compound, case, functional, remark, result
gaseous YCl2(NiPr2), name: dichloro(diisopropylamido)yttrium, B2GP-PLYP-D3(BJ)//ωB97X-D3(BJ), not checked against measurements, ionisation energy (vertical) 7.99 eV; AIE 7.54 eV; adiabatic electron affinity (AEA) for forming the rearranged anion 0.85 eV; vertical electron detachment energy of the rearranged anion 1.21 eV
gaseous ScCl2(OSiMe3), name: dichloro(trimethylsiloxo)scandium, ωB97M-V//ωB97X-D3(BJ), not checked against measurements, ionisation energy (vertical) 10.40 eV; AIE 9.35 eV; EA_v 1.05 eV; adiabatic electron affinity (EA_a) 1.43 eV; VDE of the anion 1.75 eV
gaseous VPhCl3, name: trichloro(phenyl)vanadium, ωB97M-V//ωB97X-D3(BJ), not checked against measurements, ionisation energy (vertical) 8.79 eV; AIE 8.55 eV; EA_v 3.22 eV; adiabatic electron affinity (EA_a) 3.71 eV; VDE of the anion 4.09 eV
gaseous MgCp(CF3), name: (cyclopentadienyl)(trifluoromethyl)magnesium, PBE0-D3(BJ)//ωB97X-D3(BJ), not checked against measurements, ionisation energy (vertical) 9.30 eV; AIE 8.87 eV; adiabatic electron affinity (EA_a) 0.50 eV; VDE of the anion 1.27 eV
gaseous VEt4, name: tetraethylvanadium, B2GP-PLYP-D3(BJ)//ωB97X-D3(BJ), not checked against measurements, ionisation energy (vertical) 6.39 eV; adiabatic ionization energy (rearranged cation) 5.75 eV; EA_v 0.72 eV; adiabatic electron affinity (EA_a) 1.24 eV
gaseous TiCpBr3, name: tribromo(cyclopentadienyl)titanium, r²SCAN-D4//ωB97X-D3(BJ), "not checked against measurements; this method's vertical and adiabatic electronic energies are in an impossible order, so at least one is poor", ionisation energy (vertical) 8.91 eV; AIE 9.14 eV
gaseous SeMe(NEt2), name: (diethylamido)(methyl)selenium, PBE0-D3(BJ)//ωB97X-D3(BJ), not checked against measurements, ionisation energy (vertical) 8.06 eV; adiabatic electron affinity (optimised anion fragmented but still loosely held together) 0.25 eV; anion VDE (anion is a weakly bound complex of fragments) 2.21 eV
gaseous Hf(NMe2)3(O2CH), name: tris(dimethylamido)(formato)hafnium, ωB97M-V//ωB97X-D3(BJ), not checked against measurements, ionisation energy (vertical) 7.74 eV; AIE 6.96 eV
gaseous Pt(CO)3(NMe3), name: tricarbonyl(trimethylamine)platinum, r²SCAN-D4//ωB97X-D3(BJ), not checked against measurements, ionisation energy (vertical) 7.80 eV; AIE 7.37 eV; adiabatic electron affinity (optimised anion fragmented but still loosely held together) 1.33 eV; anion VDE (anion is a weakly bound complex of fragments) 1.72 eV
gaseous WCl5(NHtBu), name: (tert-butylamido)pentachlorotungsten, B2GP-PLYP-D3(BJ)//ωB97X-D3(BJ), not checked against measurements, ionisation energy (vertical) 9.75 eV; EA_v 3.24 eV; adiabatic electron affinity (EA_a) 3.50 eV; VDE of the anion 3.62 eV